First-principles data

When a Σ3 coincidence site lattice (CSL) boundary on the (111) plane of Mo is calculated with PET-MAD (a learned potential), the grain boundary excess energy is 1.796 J/m2 and the grain boundary expansion is 0.205 Å.